Simulation summary

formula & system & functional & remark & result \\
\hline
In2O3 (amorphous) & In atom (bonded to 5 O; 2.83 Å from the defect) at an O vacancy (charge +2; the missing O was bonded to 4 In; nearest metals In at 2.5 Å, In at 2.6 Å, In at 2.6 Å, In at 2.8 Å and In at 3.3 Å) & HSE06 on r2SCAN geometries & such values missed their lab check, which had only other elements; a learned potential made the glass & nuclear quadrupole interaction constant C_Q(¹¹⁵In) -256 MHz \\
a-InGaZnO4 at a low density of 5.24 g/cm³ & In atom (bonded to 6 O at 2.05 to 2.41 Å), defect-free, quenched sample 3 & LAK on r2SCAN geometries & such values missed their lab check, which had only other elements; a learned potential made the glass & nuclear quadrupole interaction constant C_Q(¹¹⁵In) 236 MHz \\
amorphous In-Ga-Zn oxide (In:Ga:Zn = 2:2:1) & In atom (bonded to 6 O at 2.08 to 2.28 Å), defect-free, quenched sample 7 & HSE06 on r2SCAN geometries & such values missed their lab check, which had only other elements; a learned potential made the glass & nuclear quadrupole interaction constant C_Q(¹¹⁵In) -217 MHz \\
amorphous In-Ga-Zn oxide (In:Ga:Zn = 10:1:1) & In atom (bonded to 5 O; 3.18 Å from the defect) at interstitial H (charge +1; as a hydroxyl; nearest metals In at 2.6 Å, In at 2.6 Å, In at 3.0 Å, In at 3.1 Å and In at 3.2 Å) & LAK on r2SCAN geometries & such values missed their lab check, which had only other elements; a learned potential made the glass; includes a lasting rearrangement of the glass & nuclear quadrupole interaction constant C_Q(¹¹⁵In) -73 MHz \\
amorphous phase of In-Ga-Zn-O with 3:1:2 cation stoichiometry & In atom (bonded to 5 O; to 6 O without the defect; 2.47 Å from the defect) at an O vacancy holding one H (charge -1; as H on metal; the missing O was bonded to 3 In and 1 Zn; nearest metals Zn at 1.7 Å, In at 2.1 Å, In at 2.4 Å, In at 2.5 Å and In at 3.5 Å) & LAK on r2SCAN geometries & such values missed their lab check, which had only other elements; a learned potential made the glass; it may ionize in a larger cell; metals trap two of the electrons, and in HSE06 such forms are almost never as stable as charge +1 & nuclear quadrupole interaction constant C_Q(¹¹⁵In) -91 MHz \\
non-crystalline In-Ga oxide of metal composition In:Ga = 2:1 & In atom (with a share of the trapped electrons; neighbours O at 2.11, 2.17, 2.33, 2.37 and 2.44 Å; nearest metal Ga at 2.60 Å; 2.51 Å from the defect) at interstitial H (charge -1; as a hydroxyl; nearest metals In at 2.4 Å, In at 2.5 Å, In at 2.6 Å, Ga at 2.8 Å and In at 3.1 Å) & LAK on r2SCAN geometries & such values missed their lab check, which had only other elements; a learned potential made the glass; the structure isn't a minimum in HSE06; it may ionize in a larger cell; metals trap two of the electrons, and in HSE06 such forms are almost never as stable as charge +1 & nuclear quadrupole interaction constant C_Q(¹¹⁵In) 276 MHz; quadrupole asymmetry parameter η 0.43 \\
amorphous phase of In-Ga-Zn-O with 5:1:6 cation stoichiometry & In atom (bonded to 5 O and 1 H; to 6 O without the defect; 2.30 Å from the defect) at an O vacancy holding one H (charge +1; as H on metal; the missing O was bonded to 4 In; nearest metals In at 1.9 Å, In at 2.3 Å, In at 2.3 Å, In at 2.4 Å and In at 3.8 Å) & HSE06 on r2SCAN geometries & such values missed their lab check, which had only other elements; a learned potential made the glass & nuclear quadrupole interaction constant C_Q(¹¹⁵In) -281 MHz \\
non-crystalline In-Ga oxide of metal composition In:Ga = 3:1 & In atom (bonded to 6 O; 3.64 Å from the defect) at an O vacancy holding two H (charge +2; as one H on metal and a hydroxyl; the missing O was bonded to 1 In and 2 Ga; nearest metals In at 1.8 Å, Ga at 1.8 Å, Ga at 2.7 Å, Ga at 2.9 Å and Ga at 3.5 Å) & r2SCAN meta-GGA & such values missed their lab check, which had only other elements; a learned potential made the glass & nuclear quadrupole interaction constant C_Q(¹¹⁵In) 222 MHz; quadrupole asymmetry parameter η 0.09 \\